We ran r2SCAN on the BaGe7P12 (10-11) surface (#148) (terminated by Ge over P, from the bulk band edges) and found that its EA is 4.01 eV.
When a disordered solid solution of Ta2B0.25Co0.75 (#140) is calculated with r2SCAN, the ΔE_mix is 41.0 meV atom⁻¹, the regular solution parameter Ω is 0.656 eV per shared site, the D_calc is 15.18 g/cm³ and the V/V_Vegard − 1 is 0.3 %.
When the ZrHf7O16 (101) surface (#119) (terminated by 2 O over 2 O and 4 Hf and, on the other side, terminated by 2 O over 2 O and Hf3Zr) is calculated with r2SCAN, the average surface energy of the two slab faces is 1.34 J m-2, the ESS − EV (filled surface states) is 0.54 eV and the average isotropic surface stress (positive = tensile) is 5.0 N/m.
We ran r²SCAN+rVV10 on a neutral Sm vacancy (VSm) in SmNaTe2 (#166) (Sm-rich) and found that its formation energy is 7.30 eV.
We ran r²SCAN+rVV10 on PaOBr (#12) and found that its depth of the monolayer conduction band minimum below the vacuum level is 3.83 eV, its layer thickness z_max − z_min from atomic coordinates is 6.91 Å, its relaxation strain of the exfoliated layer is 0.0 %, its bulk interlayer spacing is 9.96 Å and its shortest distance between atoms in adjacent layers is 3.80 Å.
We ran r²SCAN with HSE06 band edges on interstitial O (O_i) in CrVO4-type VInO4 and found that its number of unpaired electrons (q = +1) is 1, its number of unpaired electrons (q = 0) is 0.00, its number of unpaired electrons (q = -1) is 1 and its number of unpaired electrons (q = -2) is 0.00.
We ran r²SCAN+rVV10 on the SnAg2TeS2 (010) surface (#44) (terminated by Ag over S) and found that its Δz of surface Ag (positive away from the slab center) is -0.59 Å.
When the CuCs2F6 (101) surface (#139) (terminated by Cs over 3 F, from the bulk band edges) is calculated with r2SCAN, the EA is 6.95 eV.
When the Mn12Sm2P7 (11-20) surface (#174) (terminated by P over Mn) is calculated with r2SCAN, the vacuum work function is 3.42 eV.
We ran r²SCAN with HSE06 band edges on F on O's site in β-Sr2SiO4 (P21/c) (site 4e at 0.29 0.0 0.57, in the growth that favours it most) and found that its formation energy with the Fermi level at midgap is 0.23 eV.
We ran r²SCAN+rVV10 on a neutral As vacancy in In8As7P (F-43m) (site 4a at 0 0 0, As-rich) and found that its formation energy is 2.65 eV.
We ran DD-RSH-CAM on Si on Al's site in ScAlCO (P63mc) and found that its ε(+1/0) − Ev is 2.47 eV and its Ec − ε(+1/0) is 0.02 eV.